{"formula": "nickel gallium nitride NiGa4N5", "sg": "P-4m2", "xc": "r²SCAN", "bulk modulus K [GPa]": 195}